Computed values

1. HfSi$_{2}$GeS$_{8}$ [Cmm2]: r2SCAN meta-GGA (remark: doubtful: the result may have an error that comes from the set-up or the analysis) d$_{avg}$ (S site to first-shell neighbours) 2.443 Å
2. Ba$_{2}$GeS$_{4}$ [P2$_{1}$/m]: HSE06 hybrid DFT d$_{avg}$ (S site to first-shell neighbours) 2.209 Å
3. InAu2AsS4 [P1], on the lattice of InAu2AsSe4: DFT (PBEsol) d$_{avg}$ (S site to first-shell neighbours) 2.514 Å